DFT results

We ran HSE06 defect energies in mass action on 4H-SiC, doped with 10^19.5 cm⁻³ Al, grown at 1850 °C with anion share 1 and found that its base-10 logarithm of the hole concentration per cm³ is 18.31 and its supersaturation (μ − μ_sat) is -0.291 eV.